{"compound": "monoclinic LaZnC", "space_group": "C2/m", "system": "Ga-on-Zn substitution, 1 in 8", "method": "HSE12s", "density of states within about 0.4 eV of the Fermi level [states/eV per atom]": 0.546}
{"compound": "1T-titanium ditelluride", "space_group": "P-3m1", "system": "Ir-on-Ti substitution, 1 in 9", "method": "r2SCAN+rVV10", "density of states within about 0.4 eV of the Fermi level [states/eV per atom]": 0.383}
{"compound": "trigonal V₂CS₂", "space_group": "P-3m1", "system": "neutral C vacancy, 35-atom cell", "method": "TM", "density of states within about 0.4 eV of the Fermi level [states/eV per atom]": 0.470}
{"compound": "cubic HfPdAgAl", "space_group": "F-43m", "method": "r2SCAN", "density of states within about 0.4 eV of the Fermi level [states/eV per atom]": 0.375}